crystal; symmetry; case; functional; remark; result
zinc-blende InP; F-43m; vacancy of P, net spin 1 μB at charge 0 and 0 μB at charge -1; r2SCAN + one-dimensional multiphonon theory with HSE06 coupling; "one charge is never the lowest (negative U); other routes probably dominate; such values missed their lab check badly, and real capture can be far faster"; direct multiphonon electron capture cross-section at 300 K, charge state 0 1.9e-17 cm²
SrAg2Si2; I4/mmm; -; PBEsol + Boltzmann transport; the same calculation in r2SCAN missed its lab check; "ρ_ph along the a axis at 673 K 27.0 μΩ·cm; electrical resistivity due to phonon scattering at 673 K, current along c 17.9 μΩ·cm; directionally averaged electron-phonon resistivity at 673 K 23.1 μΩ·cm"
Y-doped m-HfO2 (P21/c), 6.25 cat% Y, with 1.56% compensating O vacancies; -; in-plane lattice fixed to the polar phase's (111) plane at +2% biaxial strain, most stable orientation of this phase, one Hf30Y2O63 special quasirandom structure; DFT (r2SCAN); not checked against measurements; "min(a_pc, b_pc, c_pc) 4.972 Å; b_pc (a_pc ≤ b_pc ≤ c_pc) 5.136 Å; longest pseudocubic lattice constant 5.321 Å"
reaction [TiF(OH)(H2O)4]²⁺ ⇌ [TiOF(H2O)4]⁺ + H⁺ in aqueous solution; -; -; ωB97M-V/C-PCM//B3LYP-D4 with no outer waters and a literature proton hydration energy; the same calculation in ωB97M-V/SMD missed its lab check; dissociation constant (pKa, 25 °C) -12.9